Simulation summary

[DFT-HSE06] RhSbSe₃ (Pnma): calculated Eg = 0.9 eV